gas-phase dissociative ionization e⁻ + W(CO)4(py) → W(CO)3(py) + CO⁺ + 2 e⁻, py: pyridine by ωB97M-V//ωB97X-D3(BJ) (remark: not checked against measurements) => thermodynamic threshold energy at 0 K 15.96 eV